Simulation summary

IrIn2O6 (Pnnm)
functional: PBEsol
atomic volume: 13.2 A^3/atom

Sn2TaS6 (No. 12)
functional: r²SCAN+D3(BJ)
atomic volume: 22.4 A^3/atom